Compound  Space group  Case  Functional  Remark  Result
silicon carbide (SiC)  #186  C on Si's site at the Si core of the Frank partial of vacancy type, 4H polytype, b = 1/4[0001], line direction ⟨11-20⟩, fault plane (0001), lowest-energy core found, one defect every 12.3 Å along the line  r²SCAN  this method missed its lab check in Si  binding energy to the dislocation (positive if they attract, Fermi level 0.57 eV above the valence band) 2.15 eV; binding energy to the dislocation (positive if they attract, Fermi level 1.74 eV above the valence band) 1.75 eV
indium phosphide (InP)  #216  Fe on In's site at the P core of the 30° Shockley partial, Burgers vector 1/6⟨112⟩, line along ⟨110⟩, glide plane (111), core structure: glide set, with its core atoms paired along the line, one defect per 16.7 Å of line  HSE06 on r²SCAN geometries  the same calculation in r2SCAN missed its lab check in Si  binding energy to the dislocation (positive if they attract, charge 0) 0.17 eV